DFT results

Mg2Cd3S4Se (Imm2) was studied in r2SCAN+rVV10 (remark: doubtful), where its directional harmonic mean hole mass ⟨1/m_h*⟩⁻¹ equals 0.522 m₀.